Simulation summary

1. ordered Hf₀.₅Zr₀.₅O₂ (space group Pc), oxygen vacancy, +2 charge state, polar o-phase, Hf and Zr ordered on alternate (001) planes, O site with O–Hf = 2.04–2.14 Å (×2) and O–Zr = 2.17 Å (×1): DFT (r2SCAN) (remark: such values missed their lab check, which had only other elements) initial-state ΔBE(Zr 3d) vs. defect-free crystal (single atom at r = 2.4 Å from defect center) 0.31 eV, initial-state ΔBE(Zr 3d) vs. defect-free crystal (single atom at r = 3.2 Å from defect center) 0.20 eV, initial-state ΔBE(Zr 3d) vs. defect-free crystal (single atom at r = 3.4 Å from defect center) 0.36 eV, initial-state ΔBE(Zr 3d) vs. defect-free crystal (single atom at r = 4.3 Å from defect center) 0.48 eV
2. monoclinic ZrO2 (space group P21/c), Ga on Zr's site next to a vacancy of O, charge -1, on the O site with 3 Zr at 2.05 to 2.16 Å: DFT (r2SCAN) (remark: such values missed their lab check, which had only other elements) initial-state ΔBE(Zr 3d) vs. defect-free crystal (single atom at r = 2.5 Å from defect center) -0.24 eV, initial-state ΔBE(Zr 3d) vs. defect-free crystal (single atom at r = 2.6 Å from defect center) 0.06 eV, initial-state ΔBE(Zr 3d) vs. defect-free crystal (single atom at r = 4.0 Å from defect center) -0.31 eV, initial-state ΔBE(Zr 3d) vs. defect-free crystal (single atom at r = 4.2 Å from defect center) -0.34 eV, initial-state ΔBE(Zr 3d) vs. defect-free crystal (single atom at r = 4.4 Å from defect center) -0.31 eV, initial-state ΔBE(Zr 3d) vs. defect-free crystal (single atom at r = 4.8 Å from defect center) -0.37 eV